First-principles data

r2SCAN+SOC predicts that Ga substituting for Au in Au2Cu (space group I4/mmm) (1 in 18) has an electronic density of states near the Fermi level (within about 0.4 eV) of 0.299 states/eV per atom.

HISS predicts that an Al₄AgYGe₂(11-20) slab (space group R-3m, rhombohedral) (10.5 Å thick film) (remark: doubtful: it includes the strain energy of another functional's geometry) has a surface energy of 1.1 J/m2.